First-principles data

Crystal & Symmetry & Case & Method & Remark & Result \\
\hline
amorphous indium gallium zinc oxide with an atomic ratio of In:Ga:Zn = 4:2:3 & - & O atom (bonded to 2 In and 2 Zn; 3.49 Å from the defect) at interstitial H (charge +1; as a hydroxyl; nearest metals Ga at 2.5 Å, In at 2.5 Å, In at 2.6 Å, Ga at 2.7 Å and In at 2.8 Å) & r²SCAN & not checked against measurements; a learned potential made the glass; without the cell's charged background, about 0.2 eV higher per unit of positive charge; with the core hole its sign may differ & O 1s BE shift (initial state only) vs. mean O BE of the defect-free film 0.44 eV; O 1s binding energy shift in the initial-state approximation, relative to the same atom without the defect 0.27 eV \\
hydroxylated m-ZrO$_2$($\bar{1}$11) with 4.5 bridging OH groups per nm² & - & reaction (O)2Zr(NMe2)2* + H2O → (O)2Zr(NMe2)(OH)* + HNMe2 (co-reactant's ligand exchange; following O-H* + Zr(NMe2)4 → O-Zr(NMe2)3* + HNMe2 and then O-H* + O-Zr(NMe2)3* → (O)2Zr(NMe2)2* + HNMe2; the grafted Zr is bonded to four O of the surface), 1.33 nm² cell & HSE06-D3(BJ)//r²SCAN+rVV10 & r2SCAN+rVV10 missed its lab check on barriers; a higher saddle may lie on the way; the saddle covers only a later part of the step & barrier height with respect to the start of the path 0.25 eV; ΔE$_{TS}$ with reactants at infinite separation as reference -1.25 eV; activation energy of the reverse reaction starting from an intermediate 0.31 eV; effective energy barrier including the desorption step (largest climb from any state to any later state) 1.65 eV \\
surface reaction N(CH$_3$)$_2$(a) → CH$_3$NCH$_2$(a) + H(a) on the Si termination of HfSi(210) (unit cell axes b < c < a) & - & - & RPBE//rev-vdW-DF2 & - & activation energy from the adsorbed reactant 1.19 eV \\
clean GaAs(001)-(2×4)β2 & - & reaction PH2C(CH3)3(g) → PHC(CH3)3* + H* (dissociative adsorption; PHC(CH3)3 goes to the Ga atom and H to the As atom) at a threefold atom at the trench's edge and the dimer atom that it bears (bare Ga and bare As), 2.55 nm² cell & transition-state theory on ωB97M-V//r²SCAN+rVV10 & r2SCAN+rVV10 missed its lab check on barriers & base-10 logarithm of the rate constant (s⁻¹) at 400 °C, with the adsorbed state as the initial state 1.4; base-10 logarithm of the rate constant (s⁻¹) at 550 °C, with the adsorbed state as the initial state 3.5; base-10 logarithm of the rate constant (s⁻¹) at 700 °C, with the adsorbed state as the initial state 5.0 \\
attack of HF(aq) that breaks the Si–N bond of SiH(OH)$_2$-NHSiH$_3$ (a cluster representing silicon nitride) & - & 3 further explicit waters, etchant at 1 mol/L, associative path & LC-ωPBE-D3(BJ)/SMD//B3LYP-D4 & this method missed its lab check; the change with temperature is unreliable; ωB97M-V's Si-N barriers are far below those from measured etch rates & log10 of the pseudo-first-order Eyring rate constant per bond in s⁻¹ at 80 °C and 1 mol/L etchant 3.9 \\
InGaZnO$_4$ (amorphous, quench rate = 3 K/ps) & - & O atom (neighbours Ga at 1.87 Å (which has 4 O), Zn at 1.89 Å (4 O), Zn at 1.94 Å (4 O); 2.39 Å from the defect) at interstitial H (charge 0; as H on metal; nearest metals Zn at 1.8 Å, Ga at 2.2 Å, Zn at 2.4 Å, Zn at 2.6 Å and Ga at 2.7 Å) & HSE06 on r²SCAN geometries & a learned potential made the glass; this form is never the stable one in HSE06 & integrated s spin density within the atom's PAW sphere 0.004 electrons; p-orbital spin population in the atom's PAW sphere 0.124 electrons \\
α-cristobalite SiO2(101) with 4.9 single silanols per nm² & - & Zr atom (in C12H34N4Zr; bonded to 4 N, and to O of the surface) of reacted Zr(NEtMe)4 (turned into C12H34N4Zr (with H2 from the slab, on O)), coverage 0.61 per nm² & HSE06 ΔSCF on r²SCAN+rVV10 geometries & its lab check passed, but had no case like this; its calibration, in a metal, may not carry over; other products may be lower; less sure for a transition metal in a compound & Zr 3d5/2 BE (vs. E$_{vac}$ of the adsorbate-free surface, one-point calibration to experiment) 186.92 eV \\
Rh$_2$Si & Pnma & Rh_Si–V_Si defect complex & r²SCAN & this method missed its lab check on diffusion in compounds; a lower path may exist & migration energy along a 2.58 eV; activation energy for diffusion along a (formation + migration), stoichiometric crystal at 300 °C 5.33 eV; diffusion barrier along [100] with the lowest metastable state along the pathway as the energy zero 2.50 eV; migration barrier along b 2.48 eV; total diffusion barrier along the b axis including defect formation, at stoichiometry and 300 °C 5.23 eV; c-axis migration barrier 2.86 eV \\